With PBEsol, we obtain for wurtzite AlN with Mg on 16.7% of the cation sites and Ta on 8.33% of the cation sites ((0001) film at -1% biaxial strain, one quasi-random Al36Mg8Ta4N48 cell) (remark: not checked against measurements) a vL along c at constant D of 8.83 km/s.

With LDA, we obtain for wurtzite ZnO with Cd on 25% of the cation sites ((0001) film at +1% biaxial strain, one quasi-random Zn36Cd12O48 cell) (remark: not checked against measurements; the gap is narrow, which makes responses unsure) a vL along c at constant D of 5.71 km/s.

With LDA, we obtain for Lu-doped wurtzite AlN with Lu on 8.33% of cation sites ((0001) film at -3% biaxial strain, one quasi-random Al44Lu4N48 cell) (remark: not checked against measurements) a vL along c at constant D of 9.79 km/s.

Calculations on wz-AlN:Zn,Si with 8.33% Zn and 8.33% Si as percentages of all cation sites ((0001) film at -2% biaxial strain, one quasi-random Al40Zn4Si4N48 cell) with LDA (remark: not checked against measurements) yield a vL along c at constant D of 10.95 km/s.

Calculations on wz-GaN:Mg,W with 25% Mg and 8.33% W as percentages of all cation sites (stress-free, one quasi-random Ga32Mg12W4N48 cell) with r²SCAN (remark: not checked against measurements) yield a vL along c at constant D of 7.03 km/s.

With r²SCAN, we obtain for wurtzite AlN with Dy on 8.33% of the cation sites (stress-free, one quasi-random Al44Dy4N48 cell) a vL along c at constant D of 9.53 km/s.

With r²SCAN, we obtain for Gd-doped wurtzite Ga0.75Sc0.25N with Gd on 4.17% of cation sites (stress-free, one quasi-random Ga34Sc12Gd2N48 cell) (remark: not checked against measurements) a vL along c at constant D of 7.02 km/s.

Calculations on La-doped wurtzite Al0.83Sc0.17N with La on 4.17% of cation sites (stress-free, one quasi-random Al38Sc8La2N48 cell) with r²SCAN+rVV10 yield a vL along c at constant D of 9.37 km/s.